Pb2Ru2O7 (Ima2) by r2SCAN -> E_form -1.2 eV atom⁻¹
HfGeTe (P4/nmm) by r2SCAN -> E_form -0.8 eV atom⁻¹
Zr2BeP2 (P6_3/mmc) by r2SCAN -> E_form -1.1 eV atom⁻¹
NaInTe2 (R-3m) by HSE06 -> E_form -0.7 eV atom⁻¹
Ga4SnO8 (C2/m) by r2SCAN -> E_form -2.0 eV atom⁻¹
CsGaSb3As (Pnma) by r2SCAN+rVV10 -> E_form -0.4 eV atom⁻¹
PbCu2MgSnTe4 (Cm) by r2SCAN+rVV10 -> E_form -0.4 eV atom⁻¹
Hf3Si2N3 (I4/mmm) by PBEsol -> E_form -1.2 eV atom⁻¹
Sr4Al2Ir2SbAsO6 (P4mm) by PBEsol -> E_form -2.2 eV atom⁻¹
KN3H (P1) by HSE06 -> E_form -0.1 eV atom⁻¹
L10 CoPt (P4/mmm) by r2SCAN -> E_form -0.1 eV atom⁻¹
IrBe4Al (F-43m) by r2SCAN+rVV10 -> E_form -0.6 eV atom⁻¹
ZrI2 (P63/mmc) by r2SCAN -> E_form -1.0 eV atom⁻¹ [measured: ZrI2 (phase not stated): formation enthalpy -259 kJ/mol (298 K)]
Sr2Ti2O5 (P4/mmm) by r2SCAN -> E_form -3.2 eV atom⁻¹
AuAlO2 (Pna2_1) by r2SCAN+rVV10 -> E_form -1.9 eV atom⁻¹
Ta3Al2C (P4_132) by r2SCAN -> E_form -0.5 eV atom⁻¹
Ag6Sn9GeP12 (I-4) by r2SCANh -> E_form 0.0 eV atom⁻¹
cubic Bi2Sn2O7 by HSE06 -> E_form -1.4 eV atom⁻¹
ZnGaAlSiAs4 (I-4) by HSEsol -> E_form -0.4 eV atom⁻¹
CsGa6Sb7 (P21) by r2SCAN+rVV10 -> E_form -0.3 eV atom⁻¹
Ir3Zn2Al (P-3m1) by PBEsol -> E_form -0.4 eV atom⁻¹
KSnSb (R-3m) by r2SCAN+rVV10 -> E_form -0.4 eV atom⁻¹
Lu2IBr5 (F222) by r2SCAN -> E_form -2.0 eV atom⁻¹
PtO2 (Cmce) by rev-vdW-DF2 -> E_form -0.6 eV atom⁻¹ [measured: PtO2 (phase not stated): formation enthalpy -133.3 kJ/mol]
Zn2Si7P2S (P-4m2) by HSE06 -> E_form -0.3 eV atom⁻¹
Pd2CuSn (P4/mmm) by r2SCAN -> E_form -0.4 eV atom⁻¹
RbNbS2 (P-6m2) by r2SCAN+rVV10 -> E_form -1.4 eV atom⁻¹
KCaHF2 (Pnma) by r2SCAN -> E_form -2.6 eV atom⁻¹
Na2SrS2 (P-3m1) by HSE06 -> E_form -1.6 eV atom⁻¹
TiNbN2 (P4/mmm) by r2SCAN -> E_form -1.5 eV atom⁻¹
alpha-Dy2S3 by r2SCAN -> E_form -2.4 eV atom⁻¹
Ti2NbWC4 (Cmmm) by r2SCAN -> E_form -0.7 eV atom⁻¹